Crystal & Symmetry & System & Functional & Remark & Result \\
\hline
Hf1 O4 W1 & Pmn21 & (100) face, slab thickness = 9.1 Å & DFT (LDA) & - & theoretical band-gap energy 0.00 eV \\
B4 Ru1 Zn1 & Pmm2 & - & DFT (PBE) & - & D(E) averaged from about 0.2 eV below to about 0.2 eV above E_F 0.386 states/eV per atom \\
Cu2 Mg1 Se4 Sn1 & C2/m & - & DFT (PBE) & - & shortest nearest-neighbor distance 2.521 angstrom \\
As1 Ga4 In2 Sb5 & Pm & neutral Ga vacancy (V_Ga) (site 2 of 4), 24-atom cell, chemical potentials of the pure elements & DFT (LDA) & doubtful: it includes the strain energy of another functional's geometry & E_form 2.48 eV \\